Calculated properties

fcc Cu Σ5(210)[001] symmetric tilt grain boundary with substitutional W, GB coverage: 1 W/(0.14 nm²), loading: tension along the GB normal, T: 0 K, lateral lattice: fixed, bicrystal: 30 sites, min. width: 3.6 Å, GB spacing: 12 Å, strain reference: clean bicrystal length
functional: DFT-r2SCAN
distance between the Cu-Cu neighbours that the load stretches most (at 0% strain): 2.55 Å
radius of the largest void, to the nearest nucleus (at 0% strain): 2.0 Å